[r²SCAN+rVV10] clean rutile-type GeO2(110), etch step *GeF3 + HF(g) → *GeF3-F + H (on 1 O) (HF splitting its H-F bond; once the site has reacted with 3 HF), lateral cell size: 1.07 nm² (remark: not checked against measurements; sensitive to the slab's thickness): adsorption energy ΔE_ads of the unreacted species (more negative = more strongly bound) = -0.59 eV, product energy minus the sum of the isolated reactant energies = -1.38 eV
[rev-vdW-DF2] Br transfer from Al(N(CH3)2)Br* to the Al-terminated D023-ZrAl3(110) surface, forming Al(N(CH3)2)* + Br* (remark: this method missed its lab check): barrier height from the adsorbed reactant to the transition state = 0.52 eV
[LAK on r²SCAN geometries] amorphous In-Zn-O with In:Zn = 1:2, O atom (bonded to 2 In and 2 Zn; 3.20 Å from the defect) at interstitial H (charge -1; as a hydroxyl; nearest metals Zn at 2.4 Å, In at 2.5 Å, Zn at 2.6 Å, In at 2.7 Å and Zn at 2.7 Å) (remark: such values missed their lab check; a learned potential made the glass; it may ionize in a larger cell; metals trap two of the electrons, and in HSE06 such forms are almost never as stable as charge +1): C_Q(¹⁷O) = 2.25 MHz
[DFT (PBEsol)] a 5-atom Nb cluster on graphene, lowest form found, unreacted with the surface (remark: the same calculation in r2SCAN+rVV10 missed its lab check; the program warned about an electronic state): energy released per atom on forming the adsorbed cluster from free gas-phase atoms (positive if exothermic) = 5.05 eV
[r2SCAN meta-GGA] 3C-silicon carbide, (B_{Si} + P_{Si}) complex, 3C polytype, charge 0, Cs symmetry, local vibrational mode: the 3rd highest of 4, in a phonon gap (remark: its lab check passed, but had no case like this): harm. freq. = 692 cm⁻¹, harmonic vibrational frequency with the defect's ¹¹B replaced by ¹⁰B = 699 cm⁻¹
[binary-encounter-Bethe (BEB) theory on G0W0 levels//ωB97X-D3(BJ)] gaseous MgEt(OH), name: ethyl(hydroxo)magnesium (remark: not checked against measurements): electron-impact ionization rate constant (Maxwellian EEDF, Te = 2 eV) = 4e-16 m³/s, electron-impact ionization rate constant (Maxwellian EEDF, Te = 3 eV) = 3e-15 m³/s, electron-impact ionization rate constant (Maxwellian EEDF, Te = 5 eV) = 1.8e-14 m³/s, electron-impact ionization rate constant (Maxwellian EEDF, Te = 10 eV) = 8.6e-14 m³/s
[r²SCAN-D4/SMD//B3LYP-D4] attack of aqueous HF2⁻, accompanied by NH4⁺, that breaks the Ge–Ge bond of the Ge cluster model Ge(GeH3)2(OH)-GeH3, adduct-free direct pathway, 1 M etchant as a preformed complex, 3 added explicit waters (remark: this method missed its lab check): Gibbs free energy of the reactant complex relative to the separated reactants at 25 °C = 15.2 kJ/mol, G_rel of TS1 (Ge-F formation, Ge-Ge scission, H transfer, T = 25 °C, isolated reactants as zero) = 126.1 kJ/mol, ΔG(INT) relative to isolated reactants (bond cleaved, new group on central atom, T = 25 °C) = 112.2 kJ/mol, Gibbs free energy change from the isolated reactants to the second transition state (involving 2 H transfers) at 25 °C = 115.1 kJ/mol, Gibbs free energy of the product complex relative to the separated reactants at 25 °C = 15.8 kJ/mol
[r²SCAN with HSE06 band edges] ordered Mg0.125Zn0.875Se (F-43m, cubic), C_{Mg} defect, alloy with ordered site occupancies (remark: such peaks were too low in GaN): vertical emission energy for radiative hole capture by the 0 state = 0.86 eV
[HISS] HfZrO4 (Pc), vacancy of O next to a vacancy of Zr, on the O site with 1 Hf + 2 Zr neighbours at a mean 2.11 Å, net spin 0 μB at charge 0 and 1 μB at charge -1 (remark: one charge is never the lowest (negative U); the carrier changes its orbital on the way; one vibration describes it poorly; from an extrapolated curve; such barriers missed their lab check, and real ones can be far lower): classical barrier to electron trapping by the defect in charge state 0, from configuration-coordinate curves = 0.00 eV, non-radiative electron-capture barrier by Marcus theory, starting from charge state 0 = 0.01 eV
[RPBE//r²SCAN+rVV10] H-covered InN(000-1), reaction NH2(g) + H* → NH3(g) (abstraction by a radical) at a surface N atom, H on three top atoms in four, 1.30 nm² cell (remark: r2SCAN+rVV10 missed its lab check on barriers; the barrier may be largely the molecule's release from another site): surface reaction barrier from the adsorbed reactant, E_act = 0.36 eV, transition-state energy relative to the separated reactants = 0.12 eV, reverse reaction barrier relative to the adsorbed product state = 0.45 eV
[optB88-vdW on rev-vdW-DF2 geometries] hydroxylated monoclinic HfO2(-111), with 2.3 terminal OH and 2.3 bridging OH per nm², ordered monolayer of the silanetriol C12H28O3Si (O-H* + R-Si(OH)3 → O-Si(OH)2R* + H2O, R = dodecyl), 4.58 molecules per nm², 2 per cell (remark: not checked against measurements; the silanes aren't cross-linked): average reaction energy per adsorbate (uncoated surface and gas as reference, negative = favourable) = -2.37 eV
[LAK on r²SCAN geometries] amorphous 1:3:2 indium-gallium-zinc oxide, Zn atom (bonded to 4 O; 2.44 Å from the defect) at interstitial H (charge +1; as a hydroxyl; nearest metals Zn at 2.4 Å, In at 2.5 Å, Zn at 2.6 Å, Ga at 2.8 Å and Zn at 3.5 Å) (remark: such values missed their lab check; a learned potential made the glass): QCC C_Q for Zn-67 = 17.5 MHz
[DD-PBE0 on HSE06 geometries] wurtzite GaN (P63mc), Li on Ga's site next to S on N's site, charge +1, spin 1, about Cs symmetry, nucleus: Ga with 4 N at 1.93 to 1.94 Å, 1.94 Å from the atom with the most spin, mean of 4 alike: e²qQ/h for ⁶⁹Ga = 11.5 MHz, Voronoi spin population of the atom = -0.006 electrons
[r2SCAN meta-GGA] amorphous 2:3:1 indium-gallium-zinc oxide, O atom (bonded to 1 In, 1 Ga and 1 Zn; 3.57 Å from the defect) at an O vacancy holding one H (charge +1; as H on metal; the missing O was bonded to 1 In, 2 Ga and 1 Zn; nearest metals Ga at 1.8 Å, Zn at 2.2 Å, In at 2.4 Å, Ga at 3.1 Å and Zn at 3.5 Å) (remark: not checked against measurements; a learned potential made the glass; includes a lasting rearrangement of the glass; without the cell's charged background, about 0.2 eV higher per unit of positive charge; with the core hole its sign may differ): initial-state oxygen 1s core-electron binding energy minus its mean value in the film without defects = -0.54 eV, defect-induced initial-state shift in the O 1s binding energy of the same atom = -0.29 eV
[RPBE//rev-vdW-DF2] NH2 adsorbed on Ru(0001) precovered with 5.9 Cl per nm², 1.02 nm² cell (remark: the same calculation in rev-vdW-DF2 missed its lab check on clean surfaces): ΔEf [NH3(g)/H2(g) reference] = 0.06 eV, ΔE_ads relative to the clean surface (positive = weaker adsorption) = 0.24 eV
[HSE06 on r²SCAN geometries] Zn2SnO4 (P4122) doped to 1.5×10²¹ cm⁻³ with Zr on the Zn sublattice (6.25% of sites), neutral impurity under periodic boundary conditions, site surrounded by 6 O, site-symmetry group 2, cell held at the undoped r2SCAN lattice, without spin-orbit coupling (remark: not checked against measurements; another form is close in energy, and other methods may prefer it): energy of the lowest VBM-derived level in the doped crystal relative to the undoped VBM = -0.434 eV, spectral weight (SW) of the lowest of the levels split from the top of the valence band = 9 %, doping shift ΔEv of the second-lowest-energy component of the split VB edge = -0.098 eV, spectral weight of the second-lowest VBM-derived level = 47 %, third-lowest valence band edge sublevel shift on doping = 0.023 eV, spectral weight of the third-lowest component of the split valence band edge = 26 %
[HSE06 hybrid DFT] Si2N2O (Cmc21), Ti on Si's site, net spin 2 μB at charge -2 and 1 μB at charge -3, in a metastable form at charge -2 (remark: one charge is never the lowest (negative U); such energies were too low in their lab check): Eem^vert (e⁻ capture, initial q = -2) = 1.45 eV, vertical electron photoionization energy of the defect in charge state -3 = 3.79 eV, Eem^vert (h⁺ capture, initial q = -3) = 2.81 eV, E_opt (vertical), hole photoionization to the valence band from charge -2 = 5.15 eV
[optB88-vdW//rev-vdW-DF2] the reaction SiH3CH3* → SiH2CH3* + H* on Si-terminated CoSi2(111) precovered with 0.7 iPr-dad per nm², 1.49 nm² cell, iPr-dad: 1,4-diisopropyl-1,4-diazabutadiene (remark: the same calculation in rev-vdW-DF2 missed its lab check on clean surfaces' barriers; DFT didn't follow the whole path; an earlier saddle may be higher): barrier height from the adsorbed reactant to the transition state = 0.24 eV, transition-state energy relative to the separately adsorbed products = 0.96 eV
[RPBE//rev-vdW-DF2] Ni(iPr-amd)2* → Ni(CH3CH(CH2)NC(CH3)NCH(CH3)CH3)(iPr-amd)* + H* on Al/Ni-terminated NiAl(110) with 1.8 CH3CH(CH2)CH3 per nm² preadsorbed, 1.64 nm² cell, iPr-amd: N,N'-diisopropylacetamidinate (remark: the clean surface was searched harder than the layer; it binds differently on the clean surface): difference in gas-referenced transition-state energy between the covered and clean surfaces (covered − clean) = 1.41 eV
[r2SCAN meta-GGA] amorphous 1:4:1 indium-gallium-zinc oxide, O atom (bonded to 1 In, 1 Ga and 1 Zn; 3.53 Å from the defect) at an O vacancy holding two H (charge +2; as one H on metal and a hydroxyl; the missing O was bonded to 1 In, 1 Ga and 2 Zn; nearest metals Zn at 1.9 Å, Zn at 2.0 Å, Ga at 2.2 Å, In at 2.4 Å and Ga at 3.5 Å) (remark: not checked against measurements; a learned potential made the glass; the structure isn't a minimum in HSE06; without the cell's charged background, about 0.2 eV higher per unit of positive charge; with the core hole its sign may differ): initial-state oxygen 1s core-electron binding energy minus its mean value in the film without defects = -0.37 eV, defect-induced initial-state shift in the O 1s binding energy of the same atom = 0.01 eV
[HSE06 hybrid DFT] Pca2₁ Hf0.5Zr0.5O2 with Sr on 3.12% and W on 3.12% of the cation sites, zero pressure, one Hf15Zr15SrWO64 SQS (remark: not checked against measurements): calculated band gap (counting any defect levels) = 4.10 eV
[optB86b-vdW] monolayer AlTe isostructural with GaSe, on a monolayer of polar In2S3 isostructural with α-In2Se3, 1×1 on 1×1, polar layer strained to fit, P away from GaSe-type AlTe on its sixfold side (remark: not checked against measurements; rough, as the gap is nearly or fully closed): valence band edge of GaSe-type AlTe relative to the vacuum below the polar layer = -4.811 eV, conduction band edge of GaSe-type AlTe relative to the vacuum below the polar layer = -3.014 eV
[r²SCAN+rVV10] wurtzite-phase GaN(0001) capacitor with MoO2-terminated SrMoO3(001) top and bottom electrodes shorted together, cubic-phase perovskite SrMoO3 strained onto a film of 8 cation planes, atomically abrupt contacts, single-domain state (remark: not checked against measurements): out-of-plane strain εzz in the middle of the film (vs. bulk at the same in-plane lattice constants) = -0.3 %, bulk value of the average out-of-plane cation–anion polar shift = 0.64 angstrom
[RPBE//rev-vdW-DF2] reaction Al(N(CH3)2)3* → Al(N(CH3)2)2* + N(CH3)2* on Al-terminated θ-CuAl2(001) precovered with 2.2 dmap per nm², 1.83 nm² cell, dmap: 1-dimethylamino-2-propoxide (remark: the surface itself rearranges; the layer rearranges into a higher form than its reference, and a lower one may exist; any barrier to entering the layer is left out): ETS relative to the gas-phase reactant = 2.46 eV